DFT results

According to DFT (r2SCAN), Au substituting for Pd in SrPd4Al8 in C2/m (1 in 8) has an average DOS within approximately ±0.4 eV of the Fermi level of 0.251 states/eV per atom.
At the DFT (r2SCAN) level, substitutional Ni on the Rh site (Ni_Rh) in LaMnRhGe2 in I-4m2, no. 119 (1 in 6) shows an average DOS within approximately ±0.4 eV of the Fermi level of 0.499 states/eV per atom, an electron spin polarization in an energy window around EF of -4.07 %, a total magnetization of the cell of 0.453 μ_B and a highest spin moment of any atom of 3.759 μ_B.
At the SG4 level, SrRh6GeAs3 in P-6m2, no. 187 shows an average DOS within approximately ±0.4 eV of the Fermi level of 0.472 states/eV per atom.
At the DFT (PBEsol) level, substitutional Sn on the Ga site (Sn_Ga) in Hf2Cu2Ga in P4/mbm, no. 127 (1 in 6) shows an average DOS within approximately ±0.4 eV of the Fermi level of 0.569 states/eV per atom.